Simulation summary

LiAgIn2Se4 (I-4) | DFT (r2SCAN) | formation energy -0.8 eV per atom
MoSiC2 (P6_3mc) | DFT-PBEsol | bulk modulus 224 GPa
Nb4Au (C2/m) | DFT (r2SCAN) | mean distance from the Au site to its 14 nearest neighbours 3.056 Å
ordered In0.2Al0.8Sb0.2As0.8 (Imm2), +0.5% (001) biaxial strain | AM05 | energy relative to the unstrained cell 0.359 meV/atom | mean in-plane stress, positive in tension 0.464 GPa